When the vacancy–hydrogen complex (v_B–H_i) in cubic BN (charge -1, spin 1/2, about Cs symmetry, nucleus: N with 4 B at 1.56 to 1.58 Å, 2.43 Å from the atom with the most spin, mean of 2 alike) is calculated with PBEsol on HSE06 geometries, the ¹⁴N isotropic hyperfine coupling constant is 5.90 MHz, the nitrogen-14 anisotropic hyperfine parameter (A∥ − a)/2 is 2.49 MHz, the quadrupolar coupling constant CQ for nitrogen-14 is 0.13 MHz and the Voronoi atomic spin population ρ is 0.040 electrons.
We ran PBEsol on HSE06 geometries on the magnesium–zinc complex (Mg_Al–Zn_Al) in wurtzite AlN in P63mc, hexagonal (charge -1, spin 1/2, about Cs symmetry, nucleus: N with 3 Al at 1.85 to 1.86 Å and 1 Mg at 2.07 Å, 3.15 Å from the atom with the most spin) and found that its ¹⁴N isotropic hyperfine coupling constant is 2.91 MHz, its nitrogen-14 anisotropic hyperfine parameter (A∥ − a)/2 is 4.09 MHz, its quadrupolar coupling constant CQ for nitrogen-14 is -0.27 MHz and its Voronoi atomic spin population ρ is 0.083 electrons.
We ran r²SCAN on HSE06 geometries on the iron–tin complex (Fe_Ga–Sn_Ga) in wurtzite GaN (charge +1, spin 5/2, about Cs symmetry, nucleus: N with 2 Ga at 1.96 Å, 1 Fe at 1.99 Å and 1 Sn at 2.04 Å, 1.99 Å from the atom with the most spin) (remark: in a test radical the isotropic part was over 25% off the all-electron value) and found that its ¹⁴N isotropic hyperfine coupling constant is 6.52 MHz and its nitrogen-14 anisotropic hyperfine parameter (A∥ − a)/2 is 1.02 MHz.